Compound, Symmetry, System, Functional, Remark, Result
polar orthorhombic (Pca21) HfO2 with Sr on 3.12% of the cation sites and Nb on 6.25% of the cation sites, -, "stress-free, one quasi-random Hf29Nb2SrO64 cell", DFT (LDA), not checked against measurements, computed energy gap (counting any defect levels) 3.06 eV
amorphous In-Zn mixed oxide with a molar In-to-Zn ratio of 2:1, -, "Zn atom (bonded to 4 O; 3.95 Å from the defect) at an O vacancy holding two H (charge +2; as one H on metal and a hydroxyl; the missing O was bonded to 2 In and 2 Zn; nearest metals Zn at 2.2 Å, In at 2.2 Å, Zn at 2.3 Å, In at 2.6 Å and In at 2.9 Å)", LAK on r²SCAN geometries, such values missed their lab check; a learned potential made the glass; includes a lasting rearrangement of the glass, ⁶⁷Zn NQCC (C_Q) 19.3 MHz
a-In–Ga–Zn–O with cation ratio In:Ga:Zn = 5:1:3, -, "Zn atom (neighbours O at 1.90, 1.91, 2.02 and 2.04 Å; nearest metal Zn at 2.86 Å; 2.56 Å from the defect) at interstitial H (charge +1; as a hydroxyl; nearest metals Zn at 2.3 Å, Zn at 2.4 Å, Zn at 2.6 Å, In at 2.8 Å and Zn at 3.0 Å)", HSE06 on r²SCAN geometries, such values missed their lab check; a learned potential made the glass, ⁶⁷Zn NQCC (C_Q) -21.8 MHz; quadrupolar asymmetry 0.59
intermetallic Ni2Al3, P-3m1, "interstitial fluorine (F_i) diffusion, slowest direction, parallel to [001]", r²SCAN+rVV10 + harmonic transition-state theory on rescaled r²SCAN geometries and vibrations, "not checked against measurements; the barrier within one plane is at rougher settings; one saddle of the network is mostly a move of host atoms, with an assumed prefactor; one hop wasn't confirmed by a DFT saddle, so a barrier may be higher; reaching this path from the most stable site may cost more", "log₁₀[D(100 °C)/(m² s⁻¹)] -53.5; log₁₀[D(400 °C)/(m² s⁻¹)] -32.1; log₁₀[D(800 °C)/(m² s⁻¹)] -22.3; apparent activation energy of the diffusion coefficient at 400 °C 3.54 eV; log10 D_0 (D_0 in m²/s, T = 400 °C) -5.6"
bare rutile TiO2(110), -, "ordered monolayer of the thiol C11H24S (R-SH → RS* + H*, R = undecyl, H* on a surface anion)", rev-vdW-DF2, "not checked against measurements; sensitive to the slab's thickness; a small difference, which magnifies errors; at one density or more, not every molecule is bonded to the surface; at one density or more, protons moved, so the layer isn't quite the equation's product", grafting energy per additional molecule between grafting densities of 3.49 and 5.23 nm⁻² (negative = favourable) -1.2 eV
gas-phase reaction Nb((CH3)3CN)(N(CH3)2)3 → Nb((CH3)3CN)(CH3NCH2)(N(CH3)2) + HN(CH3)2, -, -, PBE0-D3(BJ), the same calculation in ωB97M-V missed its lab check on main-group barriers; the saddle lies below the separated products, entropy of activation at 298 K and 1 bar for a single step -14 J/(mol K)
amorphous InGaZnO4 of low density (5.53 g/cm³), -, "O atom (neighbours Ga at 1.79 Å (which has 4 O), Ga at 1.85 Å (5 O), Zn at 1.98 Å (4 O)), defect-free, quenched sample 8, 1 eV broadening, energy scale calibrated to ZnO's measured peak", r²SCAN with half a core hole, such values missed their lab check; a learned potential made the glass, "E_onset (O K-edge, σ = 0.25 Mb) 532.88 eV; O K-edge XAS centroid (528–548 eV) 539.32 eV; energy of the 1st of 2 peaks in the oxygen K-edge X-ray absorption spectrum 537.1 eV; energy of the 2nd of 2 peaks in the O K-edge XANES 544.0 eV"
a-In–Ga–Zn–O with cation ratio In:Ga:Zn = 1:1:2, -, "O atom (bonded to 1 Ga and 2 Zn; 2.90 Å from the defect) at an O vacancy holding two H (charge 0; as two H on metals; the missing O was bonded to 1 Ga and 2 Zn; nearest metals Ga at 1.9 Å, Zn at 1.9 Å, Zn at 2.1 Å, Zn at 3.1 Å and Ga at 3.3 Å)", HSE06 on r²SCAN geometries, such values missed their lab check; a learned potential made the glass, oxygen-17 quadrupolar coupling C_Q 4.42 MHz
AlN(10-10) with 1 ML of OH on Al and 1 ML of H on N (1 ML = one per top-layer atom of that element), -, "Cl atom (bonded to Si; accepting an H bond from N; one of 2 alike) of intact adsorbed SiH2Cl2, adsorbate coverage of 1.08 per nm²", r²SCAN ΔSCF on r²SCAN+rVV10 geometries, "its lab check passed, but had no case like this; the surface is metastable, as it has a lower form", "Cl 2p3/2 BE (vs. E_vac of the adsorbate-free surface, one-point calibration to experiment) 203.15 eV"
second intermediate (Int2) in aqueous OH⁻ cleavage of the Si-Si bond in the SiH(SiH3)2-SiH3 silicon cluster model, -, "4 further explicit waters, etchant at 1 mol/L, associative path; at this point: with the bond broken and a new group on the center", ωB97M-V/SMD//B3LYP-D4, -, IAO partial charge of the central Si 0.66 e; IAO atomic charge on the departing Si atom -0.20 e; WBI of the newly formed Si–O bond 0.74
otherwise clean GaAs(110) surface, -, "reaction CH3* + H* → CH4(g) (recombinative desorption) at two bonded surface atoms (Ga-CH3 and P-H), cell cross-section 1.35 nm² parallel to the surface", ωB97M-V//r²SCAN+rVV10, r2SCAN+rVV10 missed its lab check on barriers; a higher saddle may lie on the way, E_a 2.11 eV; reverse reaction barrier relative to the adsorbed product state 2.10 eV
monoclinic ZrO2, P21/c, "interstitial Zr, net spin 1 μB at charge +3 and 0 μB at charge +2", DD-r²SCAN, the host also self-traps holes; such values missed their lab check, luminescence band width at 0 K for capture of a hole by the defect with charge +2 0.48 eV
amorphous CaMgSi2O6, -, "reaction Ca-O + H2 → Ca-H + H-O of one molecule with one Ca-O bond, at one 2.36 Å bond picked as typical, with the attacked Ca bonded to 6 O, and the leaving O to 1 Si, 1 Mg and 1 Ca at angles of 104° and 129° to the bond, at the transition state", r²SCAN+rVV10, a learned potential made the glass; the attacked bond doesn't fully break, imaginary frequency (rest of the glass fixed) 90 cm^-1; distance between the attacked Ca and the leaving O 2.60 Å; internuclear distance r between the target calcium and the molecule's hydrogen atom that attacks it 2.23 Å; distance between the attacking H of the molecule and the transferred H 2.01 Å; distance between the leaving O and the transferred H 1.01 Å
"bare tetragonal SrTiO3(001), TiO2-ended", -, "ordered monolayer of C6H6O (R-OH → RO* + H*, R = phenyl, H* on a surface anion), 1-molecule cell, 3.3 molecules/nm²", r²SCAN+rVV10 on rev-vdW-DF2 geometries, not checked against measurements, "average reaction energy per adsorbate (uncoated surface and gas as reference, negative = favourable) -1.94 eV"
a-In–Ga–Zn–O with cation ratio In:Ga:Zn = 2:1:2, -, "O atom (bonded to 1 In, 1 Ga and 2 Zn at 1.97 to 2.16 Å), quenched structure 6, no defects", LAK on r²SCAN geometries, such values missed their lab check; a learned potential made the glass, oxygen-17 quadrupolar coupling C_Q 2.72 MHz
clean β-Mo2N(001), -, "etch step *Mo + *NH2 + HF(g) → *Mo-F + NH3(g) (HF turning NH2 into NH3; once the site has reacted with 2 HF), simulation cell with a 1.44 nm² cross-section parallel to the surface", transition-state theory on rev-vdW-DF2//r²SCAN+rVV10, "not checked against measurements; a barrierless path may exist; a higher saddle may lie on the way; its electronic state is in doubt; r2SCAN+rVV10's magnetism here may be an artefact; the products lie above the transition state; the surface is metastable, as it has a lower form", "log10 r (r in s⁻¹ per free site) from the gas phase at 1 Torr, 600 °C 4.6; log10 k_ads→TS (s⁻¹) at 25 °C, adsorbed state as reactant 5.9; log10 k_ads→TS (s⁻¹) at 250 °C, adsorbed state as reactant 9.0; log10 k_ads→TS (s⁻¹) at 600 °C, adsorbed state as reactant 10.7"
gas-phase abstraction reaction of ScBr3 with SiCl3 to give ScBr2 and SiBrCl3, -, -, PW6B95-D3(BJ)//ωB97X-D3(BJ), the same calculation in ωB97M-V missed its lab check on transition metals' reaction enthalpies, enthalpy of reaction at 298 K 46.0 kJ/mol
hexagonal lanthanum oxide, -, "cobalt atom occupying a lanthanum lattice site (Co_La), total magnetization (μB): 5 for q = +3, 6 for q = +2", DD-r²SCAN, the same atoms are lower as another defect; may be a broken-symmetry spin state; the spin is unsure; such values missed their lab check, luminescence band width at 0 K for capture of an electron by the defect with charge +3 0.46 eV
amorphous In-Ga oxide (In:Ga = 1:2), -, "Ga atom (bonded to 5 O at 1.89 to 2.04 Å), defect-free, quenched sample 3", LAK on r²SCAN geometries, such values missed their lab check; a learned potential made the glass, ⁷¹Ga quadrupole coupling C_Q (eQV_zz/h) 12.7 MHz
gas-phase formation of Ta(SiCl3)I4 and SiCl3I from TaI5 and Si2Cl6 by silylation, -, -, transition-state theory with Eckart tunneling on PBE0-D3(BJ)//ωB97X-D3(BJ), not checked against measurements, log₁₀ of the rate coefficient in cm³ molecule⁻¹ s⁻¹ at 100 °C in the high-pressure limit -40.0; log₁₀ of the rate coefficient in cm³ molecule⁻¹ s⁻¹ at 200 °C in the high-pressure limit -35.0; log₁₀ of the rate coefficient in cm³ molecule⁻¹ s⁻¹ at 300 °C in the high-pressure limit -31.7; log₁₀ of the rate coefficient in cm³ molecule⁻¹ s⁻¹ at 400 °C in the high-pressure limit -29.4
a-Ga2O3, -, "Ga atom (bonded to 4 O; 3.32 Å from the defect) at an O vacancy holding one H (charge +1; as H on metal; the missing O was bonded to 3 Ga; nearest metals Ga at 1.8 Å, Ga at 2.1 Å, Ga at 2.4 Å, Ga at 3.2 Å and Ga at 3.5 Å)", DFT (r2SCAN), such values missed their lab check; a learned potential made the glass, ⁷¹Ga quadrupole coupling C_Q (eQV_zz/h) -7.7 MHz; quadrupolar asymmetry 0.62
subsurface interstitial N under the stepped Ru(10-15) surface, -, "1.0 N atoms/nm², most stable site 2.15 to 4.3 Å deep", r²SCAN+rVV10 on rescaled rev-vdW-DF2 geometries, the same calculation in rev-vdW-DF2 missed its lab check on pure metals, N absorption energy E_abs referenced to gas-phase NH3 − 3/2 H2 (negative values are exothermic) 2.69 eV; energy referenced to nitrogen adsorbed on the surface 3.18 eV
aqueous HCl attack on the In-O bond joining In(OH)2(H2O) and OZn(OH)(H2O)2 in a cluster model of an In/Ga/Zn/Sn oxide like IGZO or ITO, -, "via initial addition of the incoming ligand to the metal, 1 M etchant as a preformed complex, 3 added explicit waters", PBE0-D3(BJ)/SMD//B3LYP-D4, "this method missed its lab check; includes the metal's uptake of water; the metal may hold too few waters; forms with a further bridge, which can be much lower, were left out", "relative Gibbs energy of TS1 (In-Cl formation, 25 °C, separated reactants taken as zero) -31.9 kJ/mol; free energy at 25 °C of the intermediate with the bond unbroken and a new non-aqua ligand on the metal centre, relative to the isolated reactants -75.3 kJ/mol; ΔG‡(TS2) with respect to the separated reactants for In–O bond scission at 25 °C -39.7 kJ/mol"
α-cristobalite SiO2(101) with 4.9 single silanols per nm², -, "reaction O-AlMe2* + MeOH → O-AlMe(OMe)* + CH4 (co-reactant's ligand exchange; following O-H* + AlMe3 → O-AlMe2* + CH4; the grafted Al is bonded to one O and one OH of the surface), 1.63 nm² cell", transition-state theory on r²SCAN+rVV10, this method missed its lab check on barriers, "log10 surface reaction rate constant (s⁻¹, from the adsorbed state, 100 °C) 3.0; log10 surface reaction rate constant (s⁻¹, from the adsorbed state, 200 °C) 4.9; log10 surface reaction rate constant (s⁻¹, from the adsorbed state, 300 °C) 6.2; log10 surface reaction rate constant (s⁻¹, from the adsorbed state, 400 °C) 7.0"
α-quartz germanium dioxide, P3121, "fluorine-vacancy pair (F_O–V_Ge), charge 0, spin 1/2, about C1 symmetry, nucleus: F with 1 Ge at 1.71 Å, part of the defect, 2.91 Å from the atom with the most spin", hybrid DFT (HSE06), -, spin density integrated over the atom's Voronoi cell 0.000 electrons
aqueous cleavage of the Si-O bond of Si(OH)3-OC(O)CH3 (a cluster model of deposited SiO2) by HF with H3O⁺, -, "3 additional explicit water molecules, 1 M preassociated etchant, associative pathway", ωB97M-V/C-PCM//B3LYP-D4, "this method missed its lab check; in ωB97M-V/SMD it lies below a neighboring minimum, so is no barrier from that side", ΔG‡(TS2) with respect to the separated reactants for Si–O bond scission at 25 °C 2.0 kJ/mol
second transition structure in the aqueous cleavage of the W-O bond of WO2(OH)-OWO2OH (a cluster model of WO3) by HF2⁻ in the presence of NH4⁺, -, "3 further explicit waters, etchant at 1 mol/L, its parts already together, a path on which the metal first binds the new group; at this point: W-F forms and H transfer", B3LYP-D4/C-PCM, -, "magnitude of the imaginary frequency ν‡ 246 cm^-1; r(W–F, forming) 2.415 Å"
the reaction HI* → H* + I* on Mo(110) precovered with 2.9 (CH3)3CN per nm², -, 1.75 nm² cell, r²SCAN+rVV10//rev-vdW-DF2, the same calculation in rev-vdW-DF2 missed its lab check on clean surfaces' barriers; the clean surface was searched harder than the layer; the saddle is mainly another motion than the bond's breaking; the clean surface's cell may differ in width; the clean surface's value is doubtful, "ΔΔE_TS (covered − clean, each vs. gas phase) 0.34 eV"
clausthalite (lead selenide), -, "platinum atom occupying a lead lattice site (Pt_Pb), μ_i = μ_i(pure element) for every species", r²SCAN+rVV10 with HSE06 band edges, not checked against measurements, formation energy ΔE_f with the Fermi level at the center of the bandgap 2.35 eV; equilibrium charge state for a mid-gap Fermi level 0.00 e
gaseous SiF3(OAc), -, name: (acetato)trifluorosilane, binary-encounter-Bethe (BEB) theory on G0W0 levels//ωB97X-D3(BJ), not checked against measurements, total electron impact ionisation cross-section at 12 eV 0.0180 Å²; total electron impact ionisation cross-section at 15 eV 0.320 Å²; total electron impact ionisation cross-section at 20 eV 2.07 Å²; total electron impact ionisation cross-section at 30 eV 6.09 Å²; total electron impact ionisation cross-section at 50 eV 10.4 Å²; total electron impact ionisation cross-section at 70 eV 12.0 Å²
hydroxylated α-phase Al2O3(0001) at 15.3 bridging OH per nm², -, "reaction O-H* + AsCl3 → O-AsCl2* + HCl (first ligand exchange), calculated in a cell of 1.37 square nanometers", r²SCAN+rVV10, -, "difference in surface-normal dipole per cell, reacted surface without any gaseous product minus the step's starting surface (positive towards the vacuum) -0.75 e Å"
β-Si3N4 (0001) facet functionalized with NH2 at 6.0/nm² and NH at 6.0/nm², -, "C atom (in a molecule with no bond to the surface; bonded to 3 H and C; one of 6 alike) of intact adsorbed SiH2(NHtBu)2, adsorbate coverage of 0.67 per nm²", r²SCAN ΔSCF on r²SCAN+rVV10 geometries, not checked against measurements, core-level C 1s binding-energy shift (relative to C bonded to 3 H and C in gaseous SiH2(NHtBu)2) -1.19 eV; initial-state part of the C 1s shift (relative to C bonded to 3 H and C in gaseous SiH2(NHtBu)2) -0.35 eV; final-state (screening) part of the C 1s shift (relative to C bonded to 3 H and C in gaseous SiH2(NHtBu)2) -0.84 eV